Simulation summary

At the r2SCAN+rVV10//rev-vdW-DF2 level, SiCl$_{3}$N(CH$_{3}$)$_{2}$* → N(CH$_{3}$)$_{2}$* + SiCl$_{3}$* on Si-terminated tetragonal WSi$_{2}$(112) (remark: not checked against measurements) shows a Δ$_{r}$E for separately adsorbed species of -0.93 eV. According to HSE06-D3(BJ)//r2SCAN+rVV10, the reaction O-H* + Hf(MeCp)2Me2 → O-Hf(MeCp)Me2* + MeCpH (Hf(MeCp)2Me2 = dimethylbis(methylcyclopentadienyl)hafnium) on OH-terminated amorphous HfO$_{2}$ (6.7 OH nm⁻²) (lateral cell area: 1.19 nm²) (remark: not checked against measurements; one patch of a glass that a learned potential made) has a final-state energy with products adsorbed, relative to reactants at infinite separation of -1.42 eV, a reaction energy to the fully separated products, referenced to the separated reactants of -0.51 eV and a desorption energy E$_{des}$ of the gas-phase product of 0.92 eV. At the optB88-vdW//rev-vdW-DF2 level, NbI$_{2}$* → NbI* + I* on the Si-terminated NbSi$_{2}$(10-12) surface (remark: this method puts whole depositions too far uphill; the surface itself rearranges) shows a Δ$_{r}$E for separately adsorbed species of 0.14 eV. At the HSE06-D3(BJ)//r2SCAN+rVV10 with a CCSD(T) cluster correction level, the reaction SiCl2(g) → SiCl2* (addition to dangling bonds; the Si atom bridges the two sites) at the two atoms of the upper terrace's last dimer (bare Si and bare Si) on stepped Si(001)-(2×1) with rebonded SB steps, H-terminated except at the reaction site (4.73 nm² slab cell) (remark: not checked against measurements) shows an energy of the product relative to the separated reactants of -2.56 eV. According to r2SCAN+rVV10//rev-vdW-DF2, the reaction Ir(EtCp)(cod)* → Ir(cod)* + (EtCp)* on Ir(211) (cod: 1,5-cyclooctadiene) (remark: this method puts whole depositions too far uphill) has a Δ$_{r}$E for separately adsorbed species of -1.70 eV. At the r2SCAN+rVV10 level, the reaction N-H* + MoO2Cl2 → N-MoO2Cl* + HCl at a full inhibitor layer of benzotriazole (bound by benzotriazole + NH2* → C6H4N3* + NH3; 3.4 per nm²) on a-Si$_{3}$N$_{4}$ with an areal density of 4.3 per nm² for NH$_{2}$ and 4.3 per nm² for NH (lateral cell area: 1.16 nm²) (remark: not checked against measurements; its edge-sharing tetrahedra may be unusually reactive; one patch of a glass that a learned potential made; other bonds change too; the slab has a lower form) shows a reaction energy to the fully separated products, referenced to the separated reactants of 0.46 eV. According to optB88-vdW//rev-vdW-DF2, scission of surface-bound SiCl$_{2}$SiCl$_{3}$ into surface-bound SiCl$_{3}$ and SiCl$_{2}$ on the Co/Si termination of CoSi(100) (remark: not checked against measurements; an adsorbate has partly split) has a Δ$_{r}$E for separately adsorbed species of -0.29 eV. At the rev-vdW-DF2 level, the reaction cyclo[CCHCH(O)CHCHCH]* → cyclo[CCCH(O)CHCHCH]* + H* on Mo(321) (remark: not checked against measurements) shows a Δ$_{r}$E for separately adsorbed species of -0.90 eV.